DFT results

- ordered Mg<sub>0.75</sub>Zn<sub>0.25</sub>O (Cmmm): rigid-ion Morse (force field) total energy with respect to the Pmmm structure -0.06 meV/atom
- CsPbI<sub>2</sub>Br perovskite (P4/mmm): GGA-PBE (remark: doubtful: it includes the strain energy of another functional's geometry) total energy with respect to the Pmmm structure -19.25 meV/atom
- L12 Cu3Al (Pm-3m): EAM (force field) total energy with respect to the Pmmm structure -69.23 meV/atom